{"formula": "[Ca(NH3)(OH)(H2O)4]⁺ dissolved in water", "case": "singlet octahedral complex", "xc": "ωB97M-V/SMD//B3LYP-D4 with no outer waters", "WBI of the Ca–N bond to ammonia": 0.08, "WBI of the Ca–O(hydroxide) bond": 0.11, "calcium–water Wiberg bond order (WBO)": 0.06}